First-principles data

Formula & Symmetry & System & Method & Remark & Result \\
\hline
La$_3$N$_6$V$_2$ & I4/mmm, #139 & - & r2SCAN & - & magnetic moment per atom 0.00 μB/atom \\
K2WSe4 & Pnma & - & r2SCAN+rVV10 & - & ΔH$_f$ -0.95 eV/atom \\
Ca3VN3 & Cmcm & - & r2SCAN & - & mass per unit volume 3.20 g/cm^3; energy above the lowest-energy combination of other phases -38 meV atom⁻¹; atomisation energy per atom 4.88 eV/atom \\
ordered FeGa$_{0.25}$Al$_{0.75}$ & Pmmm, #47 & - & PBEsol & - & maximum current spin polarization in any direction (electron–phonon scattering only) 0.00 %; absolute value of the average spin polarisation of the phonon-limited current 0.00 %; lowest principal resistivity ρ$_{min}$ at 300 K (phonon scattering only) 33.08 μΩ-cm \\
langasite-type Al$_3$NbO$_{14}$Si$_2$Sr$_3$ & - & - & r2SCAN & - & r2SCAN-BTE κ$_l$ ∥ a at 300 K 2.33 W m⁻¹ K⁻¹; lattice thermal conductivity along the b axis at 300 K (BTE, r2SCAN) 2.33 W m⁻¹ K⁻¹; κ$_{ph}$ ∥ c (300 K, BTE, r2SCAN) 3.69 W m⁻¹ K⁻¹; Λ$_{50}$ at 300 K (phonon BTE, r2SCAN) 21.3 nm; isotopically pure average lattice thermal conductivity at 300 K (r2SCAN, BTE) 2.80 W m⁻¹ K⁻¹; fractional four-phonon contribution to the inverse lifetime of heat-carrying phonons at 300 K from Boltzmann transport theory at the r2SCAN level 11.3 % \\
barium tetragermanate-type BaO$_9$Si$_4$ & P321, #150 & (20$\bar{2}$1) slab & r2SCAN & - & surface energy 1.33 J m⁻² \\
BiInTe & Pnma & - & r2SCAN+rVV10 & - & average volume per atom 34.5 Å^3/atom \\
AuOY$_3$ & Pnma, #62 & - & r2SCAN+rVV10 & - & magnetic moment per atom 0.00 μB/atom \\
Ba$_3$Mn$_2$O$_8$ & R$\bar{3}$m, #166 & gap: own, wavelength: 589, thickness: 500 & r2SCAN+U with independent particles and r2SCAN+U's gap, at long wavelengths & - & long-wavelength refractive index (IPA) 2.15; long-wavelength birefringence in the independent-particle approximation 0.039 \\
AlSbTeZn & R3m, #160 & - & Boltzmann equation in r2SCAN+rVV10 & - & proportion of κ$_L$ due to wave-like phonon tunnelling at 300 K (Boltzmann equation, r2SCAN) 0.32 %; κ$_L$,max/κ$_L$,min (r2SCAN+vdW, 300 K) 1.11; lattice thermal conductivity along the least conductive direction at 300 K (dispersion-corrected r2SCAN) 15.23 W m⁻¹ K⁻¹; mean relative phonon linewidth at 300 K (dispersion-corrected r2SCAN) 0.7 %; r2SCAN BTE lattice thermal conductivity at 300 K, averaged over x, y and z 16.34 W m⁻¹ K⁻¹ \\
Cu2MgSnS4 & I-42m & - & DD-r2SCANH with spin-orbit coupling & - & energy by which the lowest direct gap exceeds the band gap with the DD-r2SCANH functional 0.00 eV \\
Sr4Cu3Si & P-6m2 & - & r2SCAN, for the best-conducting or the mean polarisation & above a zero of ε1 at 4.56 eV that is too damped to count & lowest plasmon energy (best-conducting or mean polarization) 6.33 eV \\